First-principles data

RPBE run on hollow-adsorbed C adatom with one dangling bond and three Si back-bonds near the 4H-SiC/SiO2 interface on polar faces (model 3), 0.5 Å into the amorphous SiO2 from interface 1, the Si face, (0001), of 4H-SiC against SiO2, total charge 0, reaction: C• + H2 → C-H + H (remark: one path at one site in one model; the reactants have a lower arrangement; no saddle lies above both ends; the same calculation in HSE06 missed its lab check) finished: forward barrier = 0.00 eV